Computed values

According to PET-OMAD-S (machine-learned potential), tetragonal ordered PtSe$_{0.75}$S$_{0.25}$ [No. 121] (remark: doubtful: the cell and its end members may not have kept one structure) has an excess enthalpy over a mechanical mixture of P42/mmc PtS and P42/mmc PtSe of 12.43 meV/atom.